First-principles data

r2SCAN meta-GGA predicts that Bi2CoO4 [Fddd] has a volume of 15.2 Å³/atom. r2SCAN+rVV10 predicts that NiGaTe [R-3m, rhombohedral] has a net magnetic moment of 0.00 μB/atom. r2SCAN meta-GGA predicts that K2RuTaO6 [Cmmm, orthorhombic] has a density of 6.21 g/cm³, an energy above competing phases of 25 meV/atom and a cohesive energy of 5.45 eV/atom. r2SCAN meta-GGA predicts that the ordered Sn0.125Ge0.875P2(100) surface [Pm, monoclinic] (another cut) has a surface energy of 0.05 J/m2. r2SCAN+U predicts that KSr2Ti2OsO9 [P4mm, tetragonal] has a calculated least direct gap of 1.00 eV. r2SCAN meta-GGA predicts that Sc4B3Bi [P321, trigonal] (remark: the magnetic order is undecided) has a largest atomic moment of 0.36 μB, a magnetisation of 0.12 T and a size of the spin polarisation at Fermi level of 32 %. HSE06 hybrid DFT gives K12BiInSn4O18 [Cm, monoclinic] a calculated band gap of 2.86 eV. r2SCAN meta-GGA gives NdMnGe [P4/nmm, tetragonal] a density of 6.94 g/cm³, an energy above competing phases of -33 meV/atom and a states at Fermi level of 0.08 per eV per atom. rev-vdW-DF2 gives LuNiGa2S5 [P3m1, trigonal] a calculated band gap of 0.00 eV. r2SCAN+rVV10 gives NbSeO4 [P2_1/c, monoclinic] a volume of 15.3 Å³/atom. r2SCAN meta-GGA gives the CdTe(001) surface [Pbca, orthorhombic] a surface energy of 0.18 J/m2. r2SCAN+rVV10 predicts that Ga2Se2S [Cc, monoclinic] has a formation energy of -0.73 eV/atom. r2SCAN meta-GGA gives the FeCo2B(011) surface [Pnma, orthorhombic] a work function of 4.45 eV. r2SCAN meta-GGA predicts that La2ZnO2 [I4/mmm, tetragonal] has a density of 5.69 g/cm³, an energy above competing phases of 92 meV/atom, a cohesive energy of 5.49 eV/atom and a states at Fermi level of 0.50 per eV per atom. r2SCAN meta-GGA gives BaTi3Ga5 [P63/mmc] a density of 5.57 g/cm³, an energy above competing phases of 327 meV/atom, a cohesive energy of 3.58 eV/atom and a states at Fermi level of 0.42 per eV per atom. HSE06 with spin-orbit coupling where it matters, at 300 K predicts that ordered MgSn0.5Ge0.5P2 [I-4, tetragonal] (carriers: electrons) has a density-of-states mass of the electrons in HSE06 of 0.63 mₑ. r2SCAN+U predicts that ThMo2Tc3O14 [R-3m, rhombohedral] has a shear modulus of 44 GPa and a Young's modulus of 117 GPa. r2SCAN meta-GGA gives Cu3O2(BO3) [P2_1/c, monoclinic] a bulk modulus of 148 GPa. r2SCAN+rVV10 gives SnMo2Se5 [P2_1, monoclinic] a calculated band gap of 0.61 eV. r2SCAN+rVV10 gives HfZrSn2O6 [P21/c] a volume of 13.8 Å³/atom. r2SCAN meta-GGA predicts that the Hf3GeC2(010) surface [Cmcm, orthorhombic] has a work function of 5.11 eV. r2SCAN meta-GGA gives Fe2TaAl [Cm] a formation energy of -0.20 eV/atom. r2SCAN meta-GGA gives Ti4CN3 [R-3m, rhombohedral] a bulk modulus of 288 GPa. r2SCAN meta-GGA gives Cs4AgI3 [Im-3m] a bulk modulus of 11 GPa. r2SCAN+rVV10 gives ZnFeSe2 [P-1, triclinic] a density of 5.27 g/cm³ and a cohesive energy of 3.52 eV/atom. optB86b-vdW gives CuGeSbS4 [R3c] a density of 3.73 g/cm³. r2SCAN meta-GGA gives the ordered Th7Hf3.5Ti0.5O22(1-10) surface [P1, triclinic] a surface energy of 1.46 J/m2. r2SCAN meta-GGA gives Sc2Zn3Ge3 [P63mc] (no spin) a volume of 18.2 Å³/atom. r2SCAN meta-GGA predicts that the (0001) surface of ZrGeSiO6 [P312] has a surface energy of 1.68 J/m2. r2SCAN meta-GGA gives Rb2Ba2OTe2 [I4/mmm, tetragonal] a formation energy of -1.90 eV/atom. r2SCAN meta-GGA gives Sc4ZrO2N4 [C2/m, monoclinic] a bulk modulus of 183 GPa. r2SCAN meta-GGA gives MnFe [Cmmm, orthorhombic] a largest atomic moment of 3.32 μB, a magnetisation of 0.00 T, a size of the spin polarisation at Fermi level of 0.00 % and a lead of parallel spins over the best other order of -148.9 meV per magnetic atom.